## BiZr2Se6 [No. 12]
r²SCAN+rVV10 results
imaginary dielectric function ε2 (interband only) at 0.5 eV: 18
imaginary dielectric function ε2 (interband only) at 0.75 eV: 12
imaginary dielectric function ε2 (interband only) at 1 eV: 4.4
imaginary dielectric function ε2 (interband only) at 1.25 eV: 3.2
imaginary dielectric function ε2 (interband only) at 1.5 eV: 2.9
imaginary dielectric function ε2 (interband only) at 2 eV: 13

## Au3In2Sb [Cmcm], 121Sb Mössbauer spectrum
r²SCAN results
isomeric shift of Sb referred to InSb: -2.07 mm/s
e²qQ for Sb: 3.48 mm/s
electric field gradient Vzz at Sb: -7.94 ×10²¹ V/m²
ηQ(Sb): 0.20

## Cu3TiS4 [No. 215]
r²SCAN results
ηQ(S): 0.00
S NQCC (absolute value): 5.54 MHz
max. NQR freq. (S): 2.77 MHz

## TlLuSiS4 [P212121]
r²SCAN results
average partial charge on thallium by Bader partitioning: 0.72 e
average partial charge on lutetium by Bader partitioning: 2.02 e
average partial charge on silicon by Bader partitioning: 2.71 e
average partial charge on sulfur by Bader partitioning: -1.36 e

## ordered Ba0.5Sr0.5Mg [No. 225]
r²SCAN results
remark: metallic, and in good metals electrons carry most of the heat
K/G: 1.60
longitudinal sound velocity vL: 3.44 km/s
transverse speed of sound: 2.01 km/s
mean sound velocity vm: 2.23 km/s
characteristic Debye temperature Θ: 195 K
glass limit of κ_lat: 0.36 W/(m K)

## Na2NdYSe4 [P2/m]
r²SCAN+rVV10 results
remark: 4f levels left out
energy above the convex hull: 4 meV per atom
density ρ: 4.75 g/cm^3

## Ti4PSe5 [No. 12]
r²SCAN results
shear modulus G: 47.4 GPa
E: 116 GPa
Poisson's ratio (μ): 0.22
density ρ: 5.15 g/cm^3
B: 68.2 GPa
universal anisotropy index A^U: 0.28

## K3CaMg2H9 [No. 164]
r²SCAN results
in-plane electron effective mass m*ab: 0.58 m0
electron effective mass along [001]: 0.61 m0